Simulation summary

compound & space group & system & functional & remark & result & measured \\
\hline
LiAlS2 & P3m1 & neutral Li interstitial, 36-atom cell, from the pure elements & MACE-MPA-0 (machine-learned potential) & - & formation enthalpy -1.0 eV & - \\
hexagonal AgZn$_2$ & P6$_3$/mmc & - & DFT-PBEsol & - & mean atomic volume 15 Å³ per atom & - \\
Ni5Au7AgIn3 & Amm2 & As substituting for In (next to 10 Au and 2 Ni), 1 in 6 & DFT-PBEsol & - & density of electronic states g(E) within roughly 0.4 eV on either side of the Fermi level 0.650 states/eV per atom & - \\
corundum-type diindium trioxide & - & (0001) surface, slab thickness = 4.8 Å & HSE06@PBE & - & IP 6.7 eV & In2O3 (Ia-3): ionisation energy 8.15 eV \\
hexagonal WMoN$_2$ & P$\bar{6}$m2 & neutral missing W atom (VW), 36-atom supercell, referenced to the pure elements & DFT-PBE & doubtful: it includes the strain energy of another functional's geometry & formation enthalpy -1.9 eV & - \\
monoclinic GeSi$_5$N$_8$ & Pm & - & optB88-vdW & - & computed largest energy gap near the Fermi level 3.948 eV; computed highest occupied to lowest unoccupied eigenvalue gap 3.948 eV & - \\
GaSe & - & neutral Se vacancy in a sheet, 36-atom cell & DFT (r2SCAN) & - & electron affinity 4.6 eV & - \\
rhombohedral Sc$_2$GaAlO$_6$ & R3 & neutral antisite Ga on the Sc sublattice (GaSc) (site 1 of 2), 40-atom supercell, referenced to the pure elements & DFT-PBEsol & - & formation enthalpy 4.1 eV & - \\
hexagonal Mg$_2$Hf$_3$O$_8$ & P6$_3$mc & - & SevenNet-0 (machine-learned potential) & - & bulk elastic modulus 118 GPa & - \\
TaNO & C2/m & (001) surface, 6.4 Å film & DFT-PBE & - & IP 6.1 eV & - \\
WMoP2Cl2 & P3m1 & neutral P vacancy (next to 3 Mo), 24-atom cell, from the pure elements & PET-OMat-S (machine-learned potential) & doubtful: it includes the strain energy of another functional's geometry & formation enthalpy 1.7 eV & - \\
rhombohedral HgZnS$_2$ & R3m & - & Stillinger-Weber (force field) & - & mean atomic volume 22 Å³ per atom & - \\